* hydroxylated MgO(111) surface with 13.1 bridging OH groups per nm², surface Mg atom (bonded to 5 O, and to O of the adsorbate; 1.1 Å below the adsorbate-free surface's top heavy atom; one of 3 alike) beside the adsorbed product of the step OH* + MeSO3H → O3SMe* + H2O, coverage 1.09 per nm²: HSE06 ΔSCF on r2SCAN+rVV10 geometries (remark: its lab check passed, but had no case like this; the product may have lower forms) ΔBE(Mg 2p3/2) vs. the substrate peak 0.30 eV
* a free-standing (110) film of 4 cation layers cut from rutile (P42/mnm) TiO2, 2×1 cell, with 2 HCl taken up on each face per 38 Å² cell: r2SCAN+rVV10 (remark: not checked against measurements; sensitive to the arrangement of H) absolute vacuum-level difference between the two surfaces 0.02 eV, ionisation energy minus that of the adsorbate-free film (taken from the bulk valence band edge, mean of both sides) 0.00 eV
* gas-phase oxidative-addition TS for RhCl(CO) + SiH2Cl2 → Rh(SiH2Cl)Cl2(CO), singlet path, step 1 of 2: ωB97X-D3(BJ) distance between the Si and Cl atoms whose bond is broken in the reaction 2.10 Å, Si-Cl Mayer bond order (bond broken by the reaction) 0.96, Rh–Si distance (bond formed in the reaction) 3.40 Å, Mayer bond order of the new Rh–Si bond made by the reaction 0.03, Rh–Cl distance (bond formed in the reaction) 2.47 Å, Mayer bond order of the new Rh–Cl bond made by the reaction 0.33
* tetragonal titanium trialuminide (space group I4/mmm), suspended (001)-oriented film, 1.07 nm in thickness,, D022 structure, 5 atomic layers, both faces Al-terminated, 300 K, current along [110]: DFT-r2SCAN (remark: not checked against measurements) ballistic electrical conductance per unit width with a rigid -0.2 eV shift of the Fermi level 5.39 G₀/nm, ballistic electrical conductance per unit width with a rigid -0.1 eV shift of the Fermi level 5.51 G₀/nm, ballistic electrical conductance per unit width with a rigid +0.1 eV shift of the Fermi level 4.89 G₀/nm, ballistic electrical conductance per unit width with a rigid +0.2 eV shift of the Fermi level 4.76 G₀/nm
* clean Cu(111), reaction HfI4 → HfI3* + I* at a full inhibitor layer of butanethiol (bound by BuSH → C4H9S* + ½ H2; 6.1 per nm²), 1.48 nm² cell, gas at 10 Pa: transition-state theory on rev-vdW-DF2//r2SCAN+rVV10 (remark: not checked against measurements; a higher saddle may lie on the way; an inhibitor lifts off the surface, over an unknown barrier; an unconfirmed saddle; includes a rearrangement of the surface; the inhibitors move aside, over an unknown barrier; with estimated vibrations) Arrhenius activation energy of the reaction from the adsorbed state at 250 °C 2.05 eV, log10 of the forward rate constant from the adsorbed state (s⁻¹) at 250 °C -7.0, lg of the reactive collision probability at the surface at 250 °C -22.2
* amorphous multicomponent oxide with In, Ga and Zn cations in a mole ratio of 1:1:4, In atom (bonded to 5 O; 3.76 Å from the defect) at an O vacancy holding one H (charge -1; as H on metal; the missing O was bonded to 1 Ga and 2 Zn; nearest metals Zn at 1.6 Å, Zn at 1.7 Å, Zn at 2.1 Å, Zn at 2.2 Å and Zn at 3.3 Å): HSE06 on r2SCAN geometries (remark: such values missed their lab check, which had only other elements; a learned potential made the glass; it may ionize in a larger cell; metals trap two of the electrons, and in HSE06 such forms are almost never as stable as charge +1; includes a lasting rearrangement of the glass; the sign means little, as η is near 1) ¹¹⁵In nuclear quadrupole coupling constant (C_Q) -123 MHz
* wurtzite GaN with Zn on 4.17% of the cation sites and Ti on 4.17% of the cation sites, stress-free, one quasi-random Ga44Zn2Ti2N48 cell, uniform polarization reversal through the layered hexagonal structure: r2SCAN+rVV10 V‡ per cation site 22.25 Å³, c/a ratio at the saddle point 1.418, theoretical band gap (at the transition state) 1.96 eV
* substitutional N on the O site in amorphous In-Zn-O (In:Zn = 1:3), at an O site originally bonded to In at 2.08 Å, In at 2.11 Å, Zn at 2.15 Å, In at 2.35 Å: DD-PBE0 (remark: a learned potential made the glass; not checked against measurements, and a related check on crystals missed; one site in one model) trap depth Ec − Et (1+/1−) 0.23 eV, trap level Et − Ev (1+/1−) 2.61 eV
* Al(CH3)2ClF + IrF5 → Ir(CH3)F5 + Al(CH3)ClF reaction with all species adsorbed on Al/Ir-terminated IrAl(110): r2SCAN+rVV10//rev-vdW-DF2 (remark: the same calculation in rev-vdW-DF2 missed its lab check; only an estimate, as no saddle converged) transition-state energy relative to the separately adsorbed reactants 1.65 eV
* orthorhombic (Pca2_1) Hf0.5Zr0.5O2(001) ferroelectric capacitor with Ti-terminated TiN(111) electrodes at zero bias, 8 cation planes thick, ordered alloy, rock-salt TiN strained to fit the film, abrupt single-domain model, polarization counted from cubic fluorite, with 1/6 O removed for each outermost cation at its top interface: RPBE on r2SCAN+rVV10 geometries (remark: not checked against measurements; a band edge is near the Fermi level in r2SCAN+rVV10, so carriers may spill into the film) difference in average electron barrier height of the two interfaces (polarization up minus down) -0.08 eV
* InGaZnO4 (space group P2/m), N on O's site, with its cations ordered, on the O site with 3 In + 1 Zn neighbours at a mean 2.12 Å, net spin 1 μB at charge +4 and 2 μB at charge +3, in a metastable form at charge +3: DD-r2SCAN (remark: it has rearranged away from the named sites; one charge is never the lowest (negative U); an unsure charge correction; from an extrapolated curve; such values missed their lab check) reorganisation energy λ for q = +3, starting at the q = +4 equilibrium geometry 0.97 eV, Huang–Rhys factor for lattice relaxation after the charge-state change +4 → +3, evaluated in charge state +3 40
* hexagonal Sn3ZnZr5 (space group P6_3/mcm), r2SCAN structure: DFT-r2SCAN (ρ₀λ)_a, constant mean free path 39.9 ×10⁻¹⁶ Ω m², ρλ along the c axis at constant λ 11.2 ×10⁻¹⁶ Ω m², resistivity scaling figure of merit ρλ (constant-λ approximation, from orientation-averaged σ) 21.6 ×10⁻¹⁶ Ω m²
* clean W(110), ordered monolayer of the phosphonic acid C12H11O3P (R-PO(OH)2 → RPO3H* + ½ H2, R = biphenyl-4-yl), 4.04 molecules per nm², 2 per cell: BEEF-vdW on rev-vdW-DF2 geometries (remark: this kind of calculation missed its lab check; such changes were mostly too negative) work function shift relative to the uncoated surface -2.69 eV
* N2H4* → 2 NH2* on Cl-precovered Mo(110) (8.9 Cl/nm²), 1.12 nm² cell: RPBE//rev-vdW-DF2 (remark: the layer rearranges into a higher form than its reference, and a lower one may exist) transition-state energy relative to the separately adsorbed products 2.47 eV, change in apparent activation energy relative to the clean surface, both measured from the gas phase 2.21 eV
* wurtzite GaN (space group P63mc), F on N's site next to interstitial H, charge +1, atom: N with 4 Ga at 1.91 to 1.97 Å, 3.3 Å from the defect: DFT-r2SCAN net Bader charge on N in the ground state -1.60 e, Δq_Bader(N) relative to the pristine bulk 0.01 e
* the reaction COOH* → COH* + O* on Pt(111): r2SCAN+rVV10//rev-vdW-DF2 (remark: not checked against measurements) reaction energy for separately adsorbed reactants and products 0.44 eV
* F at the Σ5 (210)[001] symmetric tilt grain boundary in fcc Rh, one solute atom per 0.81 nm²: DFT-PBEsol (remark: the same calculation in r2SCAN missed its lab check) segregation energy at the most stable site, relative to a substitutional site in bulk Rh (negative = favorable segregation) -1.39 eV
* 4-atom Mo cluster on bare Si0.5Ge0.5(100), with buckled dimers (p(2×2)), lowest form found, unreacted with the surface: DFT-PBEsol (remark: the same calculation in r2SCAN+rVV10 missed its lab check; may include a change of the surface itself; an atom lies within the surface; a much lower form may have been missed; rests on an intact structure that is metastable against reacting with the surface; the flat form isn't level) energy per atom above the bulk-metal reference 1.42 eV, average energy per atom needed to remove all atoms of the cluster from the surface to vacuum as free atoms 5.70 eV, splitting energy into 2-atom + 2-atom adsorbed clusters 1.13 eV
* SiIOCH(CH2N(CH3)2)(CH3)* → SiOCH(CH2N(CH3)2)(CH3)* + I* on the Si-terminated NiSi2(111) surface: rev-vdW-DF2 (remark: this method missed its lab check; close to its periodic image, so may depend on the cell's size) Ea from the adsorbed reactant 0.03 eV
* Ga2O3 in the amorphous phase, Ga atom (bonded to 5 O at 1.88 to 2.01 Å) (the 3rd highest in coupling of 3 such), defect-free, quenched sample 3: HSE06 on r2SCAN geometries (remark: such values missed their lab check; a learned potential made the glass) ⁷¹Ga QCC (C_Q) -12.9 MHz
* unsupported 6-cation-layer Hf0.5Zr0.5O2 (100) slab cleaved from the centrosymmetric orthorhombic Pbcn phase, indexed on a 4.9 × 5.7 × 5.2 Å cell, Hf and Zr in alternate planes, with 1 H2O taken up on each face per 30 Å² cell: one-shot HSE06 on r2SCAN+rVV10 orbitals and geometries (remark: not checked against measurements; sensitive to the arrangement of H; the k-mesh can miss a band edge) average bulk-based EA of the two surfaces 1.52 eV
* bare Ru(0001), reaction [C6H17N2Si]* + Ru(EtCp)(NC4H4) → EtCp* + [C6H17N2Si]Ru(NC4H4)* (Ru(EtCp)(NC4H4) = (ethylcyclopentadienyl)(pyrrolyl)ruthenium) at a full inhibitor layer of bis(dimethylamino)dimethylsilane (bound by SiMe2(NMe2)2 → SiC6H17N2* + ½ H2; 1.9 per nm²), 1.57 nm² cell, gas at 10 Pa: transition-state theory on optB88-vdW//r2SCAN+rVV10 (remark: not checked against measurements; from a constrained structure, not a true saddle; with estimated vibrations) log10 of the forward rate constant from the adsorbed state (s⁻¹) at 250 °C -25.2
* Si(110) covered with hydrogen except at the reacting site, band of the twist of SiH2 bonded to Ge and Si (mixed with the rock of SiH3 bonded to Si; one mode per cell) at the reacting site after the step Si2H6(g) → Si2H5* + H* (at two bonded surface atoms (bare Ge and bare Ge)), 1.3 nm² cell: DFT-PBEsol (remark: the product may have lower forms) vibrational frequency in the harmonic approximation 661 cm⁻¹
* amorphous Al2O3 with 7.2 OH/nm², (benzene)(1,3-cyclohexadiene)ruthenium adsorbed, 1.11 nm² cell, gas at 10 Pa: transition-state theory on r2SCAN+rVV10 (remark: not checked against measurements; includes a surface proton's move; one patch of a glass that a learned potential made; the slab has a lower form) log10(θ) at adsorption-desorption equilibrium for the intact molecule, 250 °C, reactions ignored -5.1
* SiH2Cl adsorbed on Si-terminated C54-TiSi2(111) precovered with 10.3 Cl per nm², 1.36 nm² cell: RPBE//rev-vdW-DF2 (remark: the same calculation in rev-vdW-DF2 missed its lab check on clean surfaces; the surface itself rearranges; an adsorbed state may be short-lived; the layer has a lower arrangement that the search missed; may include a further rebuilding of the surface) formation energy relative to SiH4(g), HCl(g) and H2(g) -0.01 eV, E_ads − E_ads(clean surface), positive if weaker 0.67 eV
* aminated (001) surface of monoclinic HfO2, with 3.8 bridging NH2 and 3.8 bridging OH per nm², etch step *Hf + *NH2 + HF(g) → *Hf-F + NH3(g) (HF turning NH2 into NH3), 1.06 nm² cell: ωB97M-V//r2SCAN+rVV10 (remark: not checked against measurements; a better way to the gas may need less; the surface is metastable, as it has a lower form) ΔE_des of the gaseous product 1.26 eV
* Al(CH3)3 adsorbed on Al-terminated θ-CuAl2(001) precovered with 2.2 dmap per nm², 1.83 nm² cell, dmap: 1-dimethylamino-2-propoxide: rev-vdW-DF2 (remark: the surface itself rearranges) net atoms-in-molecules (AIM) charge of the adsorbate -0.01 e, ΔΦ_ads 0.74 eV, highest harmonic vibrational frequency of the adsorbate 2988 cm⁻¹
* gaseous NiCp(OH)⁺, doublet, cation of: (cyclopentadienyl)(hydroxo)nickel: ωB97X-D3(BJ) zero-point energy correction 2.650 eV
* fluorine-terminated TiN(111) with fluorine on every site that the next nitrogen layer would occupy, bis(cyclopentadienyl)ruthenium adsorbed, 0.93 nm² cell: r2SCAN+rVV10 adsorption-induced dipole moment per cell, positive if its positive end points away from the surface 0.02 e Å, adsorption-induced work function change -0.05 eV, shift in the adsorption energy due to zero-point vibrations 0.02 eV, harmonic ΔS of adsorption at 250 °C and 1 bar -153 J/(mol K)
* clean GaP(110), reaction As (adatom) + P (top layer) → As (top layer) + P (adatom) (an adatom's exchange into the top layer), 1.25 nm² cell: transition-state theory on HSE06-D3(BJ)//r2SCAN+rVV10 (remark: not checked against measurements; a lower path may exist) base-10 logarithm of the barrier-crossing rate constant in s⁻¹ at 400 °C 3.8, base-10 logarithm of the barrier-crossing rate constant in s⁻¹ at 550 °C 5.4, base-10 logarithm of the barrier-crossing rate constant in s⁻¹ at 700 °C 6.5
* O vacancy with added Cl near the interface of orthorhombic Hf0.5Zr0.5O2(100) on amorphous SiO2, 0.3 Å into the orthorhombic Hf0.5Zr0.5O2 from interface 1: HISS (remark: one site in one model; shallow levels aren't counted; includes a wider rearrangement of the stack) equilibrium defect charge state for EF at the orthorhombic Hf0.5Zr0.5O2 VBM 3 e, most stable charge state for EF at the conduction band minimum of orthorhombic Hf0.5Zr0.5O2 -1 e
* interstitial hydrogen near the interfaces of a HfO2/SiO2 bilayer dielectric on Si(001), 6.5 Å into the Si from interface 1, the upper (001) face of Si against SiO2, bonded to 2 Si at charge +1, bonded to 1 Si at charge -1: HISS (remark: one site in one model; a metastable level in HSE06; its depth differs with its charge; the same calculation in HSE06 missed its lab check) E(+1/0) − EV, with EV of Si 1.16 eV